Simulation summary

| formula | case | method | remark | energy of the unreacted molecule adjacent to the bond vs. the isolated molecule and guest-free glass [eV] |
|---|---|---|---|---|
| a-Si:H (10% H, H12Si108 cell) | reaction Si-H + HCl → Si-Cl + H2 of one molecule with one Si-H bond, attack on Si at one representative 1.5 Å bond, its nearest-neighbour distances being 1.50 Å to H and 2.38, 2.39 and 2.41 Å to Si, with the outgoing H attached to 1 Si | r²SCAN+rVV10 | not checked against measurements; a learned potential made the glass; some cells of the glass have a lower form | 0.81 |
| amorphous BN with sp² bonding | reaction B-N + H2S → B-SH + H-N of one molecule with one B-N bond, for one representative 1.42 Å B–N bond, attacked B coordinated by 3 N, leaving N by 3 B, at 102° and 115° to the breaking bond | r²SCAN on r²SCAN+rVV10 geometries | not checked against measurements; the glass is a bond-switching model | 0.46 |